DFT results

* C49 titanium disilicide: rev-vdW-DF2 calculated bandgap 0.00 eV [measured: band gap 0 eV (C49, metallic, no gap)]